{"compound": "cubic InP(110) deposited on perovskite LaLuO₃(100)", "method": "r2SCAN+rVV10", "interface separation energy [J m⁻²]": 1.36, "shortest distance across the interface [Å]": 2.13, "interface dipole potential step ΔV [eV]": 1.10}
{"compound": "cubic Sc₂O₃(100) deposited on orthorhombic Ba₂ZnSb₂(010)", "method": "r2SCAN+rVV10", "interface separation energy [J m⁻²]": 1.06, "shortest distance across the interface [Å]": 2.33, "interface dipole potential step ΔV [eV]": -0.377}
{"compound": "Pnma TaVO5(101) on P63/mmc WSe2(0001)", "method": "r2SCAN+rVV10", "interface separation energy [J m⁻²]": 0.167, "shortest distance across the interface [Å]": 2.91, "interface dipole potential step ΔV [eV]": 1.32}
{"compound": "orthorhombic ZnGeN₂(100) deposited on hexagonal BN(0001)", "method": "r2SCAN+rVV10", "interface separation energy [J m⁻²]": 0.452, "shortest distance across the interface [Å]": 1.68, "interface dipole potential step ΔV [eV]": 0.248}
{"compound": "Im-3m Ta(100) on Fm-3m LaSe(100), fit 2", "method": "r2SCAN+rVV10", "interface separation energy [J m⁻²]": 1.70, "shortest distance across the interface [Å]": 2.68, "Φ(Ta) − Φ(LaSe) [eV]": 1.87}
{"compound": "bcc Mo(110) deposited on TiSi₂(010) [Fddd], coincidence cell 2", "method": "r2SCAN+rVV10", "interface separation energy [J m⁻²]": 4.19, "shortest distance across the interface [Å]": 2.44, "Φ(Mo) − Φ(TiSi₂) [eV]": 0.172}
{"compound": "NiAs-type RhTe(10-10) deposited on tetragonal Zr₃Si(110)", "method": "r2SCAN+rVV10", "interface separation energy [J m⁻²]": 3.41, "shortest distance across the interface [Å]": 2.55, "Φ(RhTe) − Φ(Zr₃Si) [eV]": 0.982}
{"compound": "I4/mmm Ba2ZrS4(001) on Fm-3m Rb2TeCl6(100)", "method": "r2SCAN+rVV10", "interface separation energy [J m⁻²]": 0.278, "shortest distance across the interface [Å]": 3.12, "interface dipole potential step ΔV [eV]": 0.432}
{"compound": "hexagonal WC(10-10) deposited on trigonal La₂O₃(01-11), coincidence cell 3", "method": "r2SCAN+rVV10", "remark": "this method failed a lab check: work of separation", "interface separation energy [J m⁻²]": 1.40}
{"compound": "cubic SnTe(111) deposited on monoclinic Ba₂Bi₂O₅(10-1)", "method": "r2SCAN+rVV10", "interface separation energy [J m⁻²]": 0.694, "shortest distance across the interface [Å]": 2.10, "interface dipole potential step ΔV [eV]": 2.23}
{"compound": "tetragonal SnO(001) deposited on β-BeO₂H₂(011)", "method": "r2SCAN+rVV10", "interface separation energy [J m⁻²]": 0.239, "shortest distance across the interface [Å]": 2.62, "interface dipole potential step ΔV [eV]": 0.394}
{"compound": "hexagonal PtSn(10-11) deposited on trigonal HfTe₂(0001)", "method": "r2SCAN+rVV10", "interface separation energy [J m⁻²]": 0.865, "shortest distance across the interface [Å]": 2.56, "Φ(PtSn) − Φ(HfTe₂) [eV]": 0.0212}